* α-cristobalite SiO<sub>2</sub>(101) with 4.9 Q3 silanols (single Si-OH) per nm², reaction O-AlMe(OiPr)* + H2O + H2O → O-Al(OH)(OiPr)* + CH4 + H2O (co-reactant's ligand exchange; following O-H* + AlMe2(OiPr) → O-AlMe(OiPr)* + CH4; the grafted Al is bonded to one O and one OH of the surface), 1.63 nm² cell: transition-state theory on HSE06-D3(BJ)//r²SCAN+rVV10 (remark: r2SCAN+rVV10 missed its lab check on barriers) log10[k(100 °C)/s⁻¹], starting from the adsorbed state -2.4, log10[k(200 °C)/s⁻¹], starting from the adsorbed state 0.6, log10[k(300 °C)/s⁻¹], starting from the adsorbed state 2.6, log10[k(400 °C)/s⁻¹], starting from the adsorbed state 4.0
* gas-phase reaction SiH3Cl → SiH3 + Cl: a collision-limit estimate on PBE0-D3(BJ) (remark: not checked against measurements) maximum possible log10 k∞ at 200 °C, k∞ in s⁻¹ -32.2, maximum possible log10 k∞ at 300 °C, k∞ in s⁻¹ -23.7, maximum possible log10 k∞ at 400 °C, k∞ in s⁻¹ -17.7
* gas-phase reaction MgCl(OtBu) → MgCl + OtBu: a collision-limit estimate on CCSD(T)//PBE0-D3(BJ) (remark: not checked against measurements) maximum possible log10 k∞ at 200 °C, k∞ in s⁻¹ -26.9, maximum possible log10 k∞ at 300 °C, k∞ in s⁻¹ -19.0, maximum possible log10 k∞ at 400 °C, k∞ in s⁻¹ -13.4
* hydrogenated amorphous silicon carbide (SiC:H) with 42% H (modelled as Si40C44H60), reaction Si-H + HCl → Si-Cl + H2 of one molecule with one Si-H bond, at one 1.51 Å bond picked as typical, with the attacked Si bonded to 1 H and 3 C, and the leaving H to 1 Si: r²SCAN+rVV10 (remark: barely checked against measurements; the glass is a bond-switching model; probably about 0.2 eV too low, to judge by coupled cluster on molecules) energy of the transition state with respect to the separated reactants (free molecule and glass) 1.62 eV, E<sub>act</sub> with respect to the molecule's most favorable state next to the bond 1.57 eV